| Crystal | Case | Method | Remark | Ionization potential [eV] |
|---|---|---|---|---|
| ordered InSe0.75S0.25 | neutral vacancy on the In sublattice (site 8 of 8) in a sheet, supercell of 32 atoms | r2SCAN | doubtful | 5.94 |